Computed values

In the lab, Li2Si2O5 (amorphous) shows a refractive index of 1.538 (at 589 nm). In the lab, Li2Si2O5 (phase not stated) shows a refractive index of 1.55 (approximate). With r²SCAN shifted to the HSE06 gap, we obtain for Li2Si2O5 [Pbcn] a n (E ∥ a, λ = 589 nm) of 1.55, a refractive index at 589 nm for light polarized along b of 1.55 and a refractive index at 589 nm for light polarized along c of 1.56.
Calculations on IrSbS4 [C2/m] with r²SCAN+rVV10 shifted to the HSE06 gap yield a refractive index along a* (λ = 589 nm) of 3.25, a refractive index at 589 nm for light polarized along b of 3.73 and a refractive index at 589 nm for light polarized along c of 4.21.
Calculations on FeB2O4 [P-1] with r²SCAN+U shifted to the HSE06 gap yield a real part of the refractive index at 589 nm with the electric field 28° off the b axis of 1.82, a real part of the refractive index at 589 nm with the electric field 31° off the a axis of 1.82 and an index of refraction at 589 nm for light polarized 28° from the c-axis of 1.83.
With r²SCAN+rVV10 shifted to the HSE06 gap, we obtain for tetragonal Sr$_8$Sb$_5$I [I-4, #82] a refractive index perpendicular to the c axis at 589 nm of 3.92 and a refractive index at 589 nm for light polarized along c of 4.01.
Calculations on triclinic K$_7$Ag$_3$O$_8$ [P1, #1] with r²SCAN shifted to the HSE06 gap yield a real part of the refractive index at 589 nm with the electric field 46° off the a axis of 1.68, a real part of the refractive index at 589 nm with the electric field 27° off the b axis of 2.12 and a real part of the refractive index at 589 nm with the electric field 44° off the a axis of 2.33.
Calculations on Rb3PuNb2O8 (rubidium plutonium niobium oxide) [P-3m1] with r²SCAN shifted to the HSE06 gap yield a refractive index perpendicular to the c axis at 589 nm of 1.80 and a refractive index at 589 nm for light polarized along c of 1.83.
With r²SCAN+rVV10 shifted to the HSE06 gap, we obtain for CuAuI2 [Pm] a real part of the refractive index at 589 nm with the electric field 38° off the a axis of 2.46, a refractive index at 589 nm for light polarized along b of 2.60 and an index of refraction at 589 nm for light polarized 35° from the c-axis of 3.04.
With r²SCAN+rVV10 shifted to the HSE06 gap, we obtain for triclinic AuI$_7$ [P-1, #2] a real part of the refractive index at 589 nm with the electric field 41° off the b axis of 1.53, a real part of the refractive index at 589 nm with the electric field 51° off the a axis of 3.29 and a real part of the refractive index at 589 nm with the electric field 42° off the a axis of 3.74.
Calculations on triclinic Li$_2$NbS$_3$ [P-1, #2] with r²SCAN shifted to the HSE06 gap yield a real part of the refractive index at 589 nm with the electric field 27° off the b axis of 2.60, an index of refraction at 589 nm for light polarized 31° from the c-axis of 2.81 and an index of refraction at 589 nm for light polarized 59° from the c-axis of 3.29.
With r²SCAN+rVV10 shifted to the HSE06 gap, we obtain for Rb2AcUS4 [P2/m] a refractive index at 589 nm for light polarized along b of 1.88, a real part of the refractive index at 589 nm with the electric field 3° off the a axis of 1.98 and a refractive index n for 589 nm light polarised almost normal to the a–b plane of 2.08.
Calculations on hexagonal Al$_3$BC$_3$ [P6$_3$cm, #185] with r²SCAN shifted to the HSE06 gap yield a refractive index perpendicular to the c axis at 589 nm of 2.35 and a refractive index at 589 nm for light polarized along c of 2.91.
Calculations on rhombohedral Sr$_2$SI$_2$ [R-3m, #166] with r²SCAN+rVV10 shifted to the HSE06 gap yield a refractive index perpendicular to the c axis at 589 nm of 2.03 and a refractive index at 589 nm for light polarized along c of 2.04.
With r²SCAN+rVV10 shifted to the HSE06 gap, we obtain for monoclinic CaTe$_2$F$_{10}$ [C2/c, #15] a n (E ∥ a, λ = 589 nm) of 1.63, a refractive index at 589 nm for light polarized along b of 1.63 and a refractive index along c* at a wavelength of 589 nm of 1.69.
Calculations on Fr2PdPo2 [Immm] with r²SCAN shifted to the HSE06 gap + spin-orbit coupling yield a n (E ∥ a, λ = 589 nm) of 2.55, a refractive index at 589 nm for light polarized along b of 2.63 and a refractive index at 589 nm for light polarized along c of 2.46.
Calculations on SrCa2CdBr8 [P2/m] with r²SCAN+rVV10 shifted to the HSE06 gap yield an index of refraction at 589 nm for light polarized 28° from the c-axis of 1.85, a real part of the refractive index at 589 nm with the electric field 29° off the a axis of 1.85 and a refractive index at 589 nm for light polarized along b of 1.87.
With r²SCAN+U shifted to the HSE06 gap, we obtain for monoclinic ThV$_2$O$_6$ [C2/m, #12] an index of refraction at 589 nm for light polarized 27° from the c-axis of 2.17, a refractive index at 589 nm for light polarized along b of 2.26 and a real part of the refractive index at 589 nm with the electric field 29° off the a axis of 2.57.